Crystal & Space group & System & Theory & Result \\
\hline
Al$_2$Ga$_3$P$_2$Sb$_3$ & R3m, #160 & biaxial ε$_∥$ = -0.5%, (0001) plane & PBEsol & elastic strain energy 0.559 meV per atom; mean biaxial stress (tension positive) -0.720 GPa \\
C$_2$MoN$_2$Nb$_3$ & P4/mmm, #123 & - & PET-OMat-S (machine-learned potential) & stiffness matrix element C44 84.59 GPa; isotropic Poisson ratio (VRH) 0.315; longitudinal sound velocity v$_l$ (polycrystalline) 7.646 km s⁻¹; shear sound speed (polycrystalline) 3.974 km s⁻¹; Debye temperature from elastic constants 595.5 K \\
cubic Fr2KYBr6 & Fm-3m & - & r2SCAN+SOC & computed energy band gap 4.77 eV \\
aluminum nitride Al$_2$N & R$\bar{3}$m, #166 & - & r2SCAN+D3(BJ) & V/N 10.7 Å3/atom \\